* LaRa₂SbO₆ [No. 148], +0.75% uniaxial deformation along [11-20]: r²SCAN total (electronic + ionic) dielectric constant 24
* LiNbO3-type ZnTiO3 [R3c], +0.8% uniaxial strain along [1-100]: PBEsol total (electronic + ionic) dielectric constant 38; vs experimental value: unstrained ZnTiO3 (R-3): static permittivity = 19 (microwave dielectric resonator)
* Li₇O₂Cl₃ [No. 139], at 6 GPa: PBEsol total (electronic + ionic) dielectric constant 12
* Li₃BrICl [No. 9]: r²SCAN total (electronic + ionic) dielectric constant 5
* BiK₂CsF₆ [No. 146], at 3 GPa: PBEsol total (electronic + ionic) dielectric constant 6
* Cu₄Ca₂Te₃Se [No. 8]: PBEsol (remark: doubtful) total (electronic + ionic) dielectric constant 16
* AlIn₄P₅ [No. 82]: PBEsol (remark: doubtful) total (electronic + ionic) dielectric constant 13
* Cu₂SrO₂ [No. 141], uniaxial strain ∥ [110]: +1.6%, transverse dimensions constant: r²SCAN total (electronic + ionic) dielectric constant 14